Calculated properties

DFT (r2SCAN) run on TaV2Sn [#123] finished: mean Bader basin volume (Ta) = 18.7 Å³, mean Bader basin volume (V) = 13.0 Å³, mean Bader basin volume (Sn) = 22.5 Å³
r2SCAN+U run on LaVF5 [C2/c] finished: mean Bader basin volume (La) = 18.8 Å³, mean Bader basin volume (V) = 10.7 Å³, mean Bader basin volume (F) = 16.9 Å³
DFT (r2SCAN) run on Y2ZnGa3 [#25] finished: mean Bader basin volume (Y) = 16.5 Å³, mean Bader basin volume (Zn) = 20.3 Å³, mean Bader basin volume (Ga) = 22.7 Å³
DFT (r2SCAN) run on Co2MnS4 [Imma] finished: mean Bader basin volume (Co) = 10.9 Å³, mean Bader basin volume (Mn) = 9.3 Å³, mean Bader basin volume (S) = 20.1 Å³
DFT (r2SCAN) run on LuCd2SbO6 [#146] finished: mean Bader basin volume (Lu) = 11.6 Å³, mean Bader basin volume (Cd) = 14.9 Å³, mean Bader basin volume (Sb) = 8.9 Å³, mean Bader basin volume (O) = 13.1 Å³
DFT (r2SCAN) run on LaMg2Al [#63] finished: mean Bader basin volume (La) = 28.1 Å³, mean Bader basin volume (Mg) = 12.2 Å³, mean Bader basin volume (Al) = 45.8 Å³
DFT (r2SCAN) run on Y6Ni2Ge [#71] finished: mean Bader basin volume (Y) = 21.5 Å³, mean Bader basin volume (Ni) = 27.2 Å³, mean Bader basin volume (Ge) = 39.5 Å³
r2SCAN+rVV10 run on olivine-type Mn2SnSe4 finished: mean Bader basin volume (Mn) = 12.8 Å³, mean Bader basin volume (Sn) = 20.7 Å³, mean Bader basin volume (Se) = 31.0 Å³
r2SCAN+U+rVV10 run on KMoCl6 [#8] finished: mean Bader basin volume (K) = 21.7 Å³, mean Bader basin volume (Mo) = 11.2 Å³, mean Bader basin volume (Cl) = 29.8 Å³
DFT (r2SCAN) run on La2PtO4 [#64] finished: mean Bader basin volume (La) = 18.0 Å³, mean Bader basin volume (Pt) = 20.3 Å³, mean Bader basin volume (O) = 12.6 Å³
r2SCAN+rVV10 run on BaBr4 [#2] finished: mean Bader basin volume (Ba) = 27.2 Å³, mean Bader basin volume (Br) = 34.1 Å³
r2SCAN+rVV10 run on Bi3TeS2 [#164] finished: mean Bader basin volume (Bi) = 28.1 Å³, mean Bader basin volume (Te) = 38.9 Å³, mean Bader basin volume (S) = 28.6 Å³
DFT (r2SCAN) run on Ti2CoRh [Fm-3m] finished: mean Bader basin volume (Ti) = 9.7 Å³, mean Bader basin volume (Co) = 15.7 Å³, mean Bader basin volume (Rh) = 21.5 Å³
DFT (r2SCAN) run on Sc6Co2Pd [#71] finished: mean Bader basin volume (Sc) = 14.6 Å³, mean Bader basin volume (Co) = 24.5 Å³, mean Bader basin volume (Pd) = 35.2 Å³
DFT (r2SCAN) run on TiP2S6 [#84] finished: mean Bader basin volume (Ti) = 9.6 Å³, mean Bader basin volume (P) = 10.8 Å³, mean Bader basin volume (S) = 28.7 Å³
DFT (r2SCAN) run on Y2PtGeSi [C2/m] finished: mean Bader basin volume (Y) = 15.7 Å³, mean Bader basin volume (Pt) = 25.6 Å³, mean Bader basin volume (Ge) = 27.3 Å³, mean Bader basin volume (Si) = 17.4 Å³
DFT (r2SCAN) run on Sr6YGa(BO3)6 [#148] finished: mean Bader basin volume (Sr) = 16.3 Å³, mean Bader basin volume (Y) = 12.3 Å³, mean Bader basin volume (Ga) = 7.0 Å³, mean Bader basin volume (B) = 1.5 Å³, mean Bader basin volume (O) = 14.8 Å³
DFT (r2SCAN) run on CeNi [#63] finished: mean Bader basin volume (Ce) = 21.9 Å³, mean Bader basin volume (Ni) = 19.1 Å³
DFT (r2SCAN) run on La4Pd3Ge [#25] finished: mean Bader basin volume (La) = 23.9 Å³, mean Bader basin volume (Pd) = 28.2 Å³, mean Bader basin volume (Ge) = 29.0 Å³
r2SCAN+rVV10 run on InTiS2 [#156] finished: mean Bader basin volume (In) = 27.2 Å³, mean Bader basin volume (Ti) = 8.8 Å³, mean Bader basin volume (S) = 23.6 Å³
DFT (r2SCAN) run on Zr3Pt3Zn2Al [#38] finished: mean Bader basin volume (Zr) = 13.7 Å³, mean Bader basin volume (Pt) = 26.5 Å³, mean Bader basin volume (Zn) = 14.5 Å³, mean Bader basin volume (Al) = 7.7 Å³
DFT (r2SCAN) run on YPdPt4 [P-6m2] finished: mean Bader basin volume (Y) = 15.2 Å³, mean Bader basin volume (Pd) = 16.2 Å³, mean Bader basin volume (Pt) = 19.1 Å³
r2SCAN+U run on V6O11F [#1] finished: mean Bader basin volume (V) = 7.1 Å³, mean Bader basin volume (O) = 11.6 Å³, mean Bader basin volume (F) = 11.0 Å³
DFT (r2SCAN) run on La6MgAg5 [#71] finished: mean Bader basin volume (La) = 26.1 Å³, mean Bader basin volume (Mg) = 22.3 Å³, mean Bader basin volume (Ag) = 32.0 Å³
DFT (r2SCAN) run on Sr3GaRhO6 [#167] finished: mean Bader basin volume (Sr) = 15.9 Å³, mean Bader basin volume (Ga) = 8.7 Å³, mean Bader basin volume (Rh) = 11.3 Å³, mean Bader basin volume (O) = 13.0 Å³
DFT (r2SCAN) run on CaNiSi [#198] finished: mean Bader basin volume (Ca) = 14.3 Å³, mean Bader basin volume (Ni) = 20.9 Å³, mean Bader basin volume (Si) = 21.6 Å³
r2SCAN+rVV10 run on C26H26BrN3O3 [P1] finished: mean Bader basin volume (C) = 9.4 Å³, mean Bader basin volume (H) = 6.3 Å³, mean Bader basin volume (O) = 14.5 Å³, mean Bader basin volume (N) = 19.6 Å³, mean Bader basin volume (Br) = 36.1 Å³
DFT (r2SCAN) run on ScZrFe [C2/m] finished: mean Bader basin volume (Sc) = 14.2 Å³, mean Bader basin volume (Zr) = 21.9 Å³, mean Bader basin volume (Fe) = 23.2 Å³
DFT (r2SCAN) run on NiAuSe2 [#166] finished: mean Bader basin volume (Ni) = 10.6 Å³, mean Bader basin volume (Au) = 27.1 Å³, mean Bader basin volume (Se) = 22.1 Å³
r2SCAN+rVV10 run on Ba5GaBr5 [#12] finished: mean Bader basin volume (Ba) = 31.5 Å³, mean Bader basin volume (Ga) = 54.6 Å³, mean Bader basin volume (Br) = 44.9 Å³
r2SCAN+U run on GaPuO3 [#62] finished: mean Bader basin volume (Ga) = 6.6 Å³, mean Bader basin volume (Pu) = 17.0 Å³, mean Bader basin volume (O) = 11.3 Å³
DFT (r2SCAN) run on Hf2Nb4Ga3C3 [#15] finished: mean Bader basin volume (Hf) = 13.4 Å³, mean Bader basin volume (Nb) = 13.8 Å³, mean Bader basin volume (Ga) = 20.4 Å³, mean Bader basin volume (C) = 11.9 Å³